Calculated properties

| Formula | Space group | Case | Functional | Remark | Result | experiment |
|---|---|---|---|---|---|---|
| SrGeSeO6 | P312, trigonal | 300 K | r2SCAN | - | lattice thermal conductivity (kL) 11 W m-1 K-1; kL (no isotope scattering) 11 W m-1 K-1; κph with boundary scattering for 100 nm grains 7.5 W m-1 K-1; lattice thermal diffusivity 4.7 mm²/s; isochoric heat capacity Cv 2.34 MJ/(m³ K); heat-capacity-weighted relative anharmonic linewidth (% of phonon frequency) 1.1 | - |
| Bi2Ca2O2Se3 | C2/m, monoclinic | - | r²SCAN+SOC | The undoped crystal's own electrons and holes change the coefficient by 10 μV/K or more up to 10¹⁸ per cm³ at 900 K, and the second set's often at heavier doping and lower temperature too. Those values hang on the gap, and on giving electrons and holes the same relaxation time. r2SCAN usually makes a gap too narrow. HSE06 gives these bands a gap of 0.97 eV | carrier concentration n = p in the undoped material at 600 K 2.6e+16 cm⁻³; carrier concentration n = p in the undoped material at 900 K 7.9e+17 cm⁻³ | - |
| Cs2Mg(SCN)4·2H2O | C2/c | - | r²SCAN+rVV10 | - | average S vibrational frequency ωav 222 1/cm | - |
| KH2PO3S | Cm, monoclinic | 300 K | r2SCAN | - | 50% thermal conductivity accumulation frequency at 100 nm grain size 67 1/cm; 90% thermal conductivity accumulation frequency at 100 nm grain size 335 1/cm | - |
| rhodium(IV) fluoride (RhF4) | Fdd2, orthorhombic | - | PBEsol+U | - | maximum squared thickness-shear coupling factor 2.2 %; largest thin-film piezoelectric coefficient e31,f 0.12 C m⁻²; largest energy harvesting figure of merit e31,f²/ε 0.36 GPa | - |
| Nb2TiUO10 | Fddd, orthorhombic | - | r2SCAN | - | phonon free energy at 50 K 68 meV/atom; phonon free energy at 100 K 66 meV/atom; phonon free energy at 200 K 56 meV/atom; phonon free energy at 298 K 38 meV/atom; phonon free energy at 600 K -53 meV/atom; phonon free energy at 1000 K -228 meV/atom | - |
| MnMg6S8 | Fm-3m, cubic | 600 K | r2SCAN | - | 50% thermal conductivity accumulation frequency 82 1/cm; 90% thermal conductivity accumulation frequency 235 1/cm | - |
| NiSeO4 | Cmcm | - | r²SCAN+U | - | ΔE_hull 0.0 meV/atom; density ρ 4.77 g/cm³ | density = 4.808 g/cm³ (NiSO4 type, 298 K, X-ray density, X-ray powder diffraction) |
| Pa2N3Cl | C2/m, monoclinic | - | r²SCAN+rVV10 | - | phonon free energy at 50 K 57 meV/atom; phonon free energy at 100 K 54 meV/atom; phonon free energy at 200 K 42 meV/atom; phonon free energy at 298 K 22 meV/atom; phonon free energy at 600 K -79 meV/atom; phonon free energy at 1000 K -269 meV/atom | - |
| neodymium orthovanadate (NdVO4) | I41/amd, tetragonal | - | r2SCAN | - | mean on-site force constant Φii of Nd 213 N/m; mean on-site force constant Φii of V 812 N/m; mean on-site force constant Φii of O 237 N/m | - |
| BaTiF6 | R-3m | - | r2SCAN | has imaginary modes | largest imaginary phonon frequency -37 1/cm; highest lattice vibrational frequency 686 1/cm; zone-center wavenumber νLO of the highest longitudinal mode 686 1/cm | - |
| dmitryivanovite (calcium monoaluminate) | - | - | r2SCAN | - | u_rms(Ca) along a at 298 K 0.092 angstrom; square root of the b-axis mean-square displacement of Ca at 298 K 0.095 angstrom; u_rms,∥c(Ca, 298 K) 0.093 angstrom; u_rms(Al) along a at 298 K 0.076 angstrom; square root of the b-axis mean-square displacement of Al at 298 K 0.069 angstrom; u_rms,∥c(Al, 298 K) 0.068 angstrom | - |